First-principles data

With vdW-DF-cx, we obtain for Bi4AsPSe3S [Cm] (remark: doubtful: the gap is so narrow that the bands may be crossed or inverted) a theoretical band gap of 0.10 eV.